First-principles data

| Formula | Symmetry | Case | Theory | sum of Hf atomic spin populations [electrons] | sum of O atomic spin populations [electrons] | sum of V atomic spin populations [electrons] |
|---|---|---|---|---|---|---|
| monoclinic HfO<sub>2</sub> | #14 | vanadium atom occupying a hafnium lattice site, charge -1, spin 1, about C1 symmetry | HSE06 | 0.02 | 0.09 | 1.89 |